{"formula": "SiF2(ads) → SiF(ads) + F(ads) on TiSi2(111) (C54 phase, Si termination, Si precoverage 17.6 nm⁻²)", "case": "simulation cell of 1.36 nm² in the surface plane", "xc": "harmonic transition-state theory on RPBE//rev-vdW-DF2", "remark": "the surface itself rearranges; the layer rearranges into a lower form than its reference; the layer has a lower arrangement that the search missed; the barrier may be far too high, as the path may not begin at the reactant's lowest pose; the search may have missed a lower arrangement of the layer", "log10 of the forward rate constant in s⁻¹ at 200 °C": -5.9, "log10 of the forward rate constant in s⁻¹ at 300 °C": -2.6, "log10 of the forward rate constant in s⁻¹ at 400 °C": -0.4, "log10(k_rev/s⁻¹) at 300 °C, per site at unit coverages": 1.1}
{"formula": "amorphous InGaZnO4 of low density (5.53 g/cm³)", "case": "Ga atom (neighbours O at 1.83, 1.84, 1.85 and 1.88 Å; nearest metal Ga at 3.06 Å; 2.33 Å from the defect) at interstitial H (charge +1; as a hydroxyl; nearest metals Ga at 2.3 Å, In at 2.8 Å, In at 2.9 Å, In at 3.2 Å and In at 3.3 Å)", "xc": "LAK on r²SCAN geometries", "remark": "such values missed their lab check; a learned potential made the glass", "⁷¹Ga quadrupole coupling constant (C_Q) [MHz]": 8.9, "η (EFG)": 0.41}
{"formula": "non-crystalline In–Ga–Zn oxide with [In]:[Ga]:[Zn] = 4:2:3", "case": "In atom (bonded to 6 O; 3.13 Å from the defect) at interstitial H (charge -1; as a hydroxyl; nearest metals Zn at 2.3 Å, Zn at 2.3 Å, Zn at 2.5 Å, In at 2.7 Å and In at 3.1 Å)", "xc": "LAK on r²SCAN geometries", "remark": "such values missed their lab check, which had only other elements; a learned potential made the glass; it may ionize in a larger cell; metals trap two of the electrons, and in HSE06 such forms are almost never as stable as charge +1", "quadrupole coupling constant C_Q of ¹¹⁵In [MHz]": 215}
{"formula": "3C-SiC", "sg": "F-43m", "case": "Zn on the Si site, neutral charge state, spin magnetic moment 2 μB", "xc": "GGA-PBEsol", "remark": "rough, as its spin state depends on the k-points", "minimum zinc–carbon separation r_min [angstrom]": 1.96, "spring constant for stretching between zinc and the closest carbon atom [eV/Å²]": 8.6, "d(Zn–C) for the 2nd–4th nearest C atoms [angstrom]": 2.06, "Zn–C stretching force constant for the 2nd to 4th nearest C atoms [eV/Å²]": 4.0}
{"formula": "model native oxide of Cu: Cu2O(100), bridging OH coverage 5.6 per nm²", "case": "bis(ethylcyclopentadienyl)ruthenium adsorbed on a full inhibitor layer of acetylacetone (enol) (bound by Hacac + OH* → C5H7O2* + H2O; 2.8 per nm²), 1.43 nm² surface unit cell, gas-phase pressure of 10 Pa", "xc": "transition-state theory on optB88-vdW//r²SCAN+rVV10", "remark": "not checked against measurements; with estimated vibrations", "base-10 logarithm of the equilibrium fractional coverage of the intact adsorbate at 250 °C, without reactions": -7.2}
{"formula": "ion-pair production in the gas phase (e + GeH2(GeH3) → GeH3⁺ + GeH2⁻ + e)", "xc": "ωB97M-V//ωB97X-D3(BJ)", "remark": "not checked against measurements", "thermochemical onset at 0 K [eV]": 8.69}
{"formula": "uncovered (110) face of molybdenum", "case": "C atom (bonded to H, 2 C and Ru; one of 4 alike) of intact adsorbed (benzene)(1,3-cyclohexadiene)ruthenium, surface coverage 0.89 nm⁻²", "xc": "r²SCAN ΔSCF on r²SCAN+rVV10 geometries", "remark": "its lab check passed, but had no case like this; partly dissociated, with a bond stretched by over 18%", "C 1s core-level binding energy relative to EF (calibrated against one experimental peak) [eV]": 284.46}
{"formula": "zinc-blende CdS", "sg": "F-43m", "case": "Ge on Cd's site", "xc": "HSE", "remark": "a further charge may be stable", "highest stable charge state [e]": 2, "lowest value of q among the stable charge states [e]": 0.00}